Relaxed structures from a DFT study of a free-standing 1.82 nm thick (110) film of TiSi2 (Cmcm); 32 atomic layers, both faces Si-terminated and cut 0.40 Å above the next Si layer

They can include metastable forms, forms that only their symmetry keeps from distorting, and reference structures, such as a clean host or a free molecule. Many lattices were held, and may come from another functional.

A film (22 Si and 10 Ti atoms), relaxed in PBEsol:
32
Lattice="3.5661 0 0 0 6.9892 0 0 0 32.5" pbc="T T F"
Si 2.675 3.496 7.565
Si 0.892 1.974 7.851
Si 2.675 6.785 8.577
Ti 0.892 4.764 9.103
Ti 2.675 2.13 9.887
Si 0.892 0.187 10.237
Si 2.675 4.745 10.911
Si 0.892 3.183 11.359
Si 2.675 0.598 11.997
Ti 0.892 5.674 12.524
Ti 2.675 2.985 13.204
Si 0.892 1.061 13.686
Si 2.675 5.545 14.355
Si 0.892 3.999 14.757
Si 2.675 1.485 15.399
Ti 0.892 6.557 15.902
Ti 2.675 3.859 16.598
Si 0.892 1.942 17.101
Si 2.675 6.417 17.743
Si 0.892 4.871 18.145
Si 2.675 2.366 18.814
Ti 0.892 0.442 19.296
Ti 2.675 4.742 19.976
Si 0.892 2.829 20.503
Si 2.675 0.244 21.141
Si 0.892 5.671 21.589
Si 2.675 3.24 22.263
Ti 0.892 1.297 22.613
Ti 2.675 5.653 23.397
Si 0.892 3.632 23.923
Si 2.675 1.454 24.649
Si 0.892 6.92 24.935

A film (22 Si and 10 Ti atoms), relaxed in r2SCAN:
32
Lattice="3.5661 0 0 0 6.9892 0 0 0 32.5" pbc="T T F"
Si 2.675 3.477 7.481
Si 0.892 2 7.78
Si 2.675 6.775 8.559
Ti 0.892 4.755 9.05
Ti 2.675 2.118 9.838
Si 0.892 0.175 10.205
Si 2.675 4.717 10.877
Si 0.892 3.183 11.319
Si 2.675 0.596 11.975
Ti 0.892 5.669 12.496
Ti 2.675 2.978 13.182
Si 0.892 1.054 13.673
Si 2.675 5.526 14.346
Si 0.892 4.009 14.744
Si 2.675 1.487 15.394
Ti 0.892 6.559 15.899
Ti 2.675 3.858 16.601
Si 0.892 1.94 17.106
Si 2.675 6.408 17.756
Si 0.892 4.891 18.154
Si 2.675 2.373 18.827
Ti 0.892 0.449 19.318
Ti 2.675 4.747 20.004
Si 0.892 2.831 20.525
Si 2.675 0.244 21.181
Si 0.892 5.7 21.623
Si 2.675 3.252 22.295
Ti 0.892 1.309 22.662
Ti 2.675 5.661 23.45
Si 0.892 3.641 23.941
Si 2.675 1.427 24.72
Si 0.892 6.939 25.019
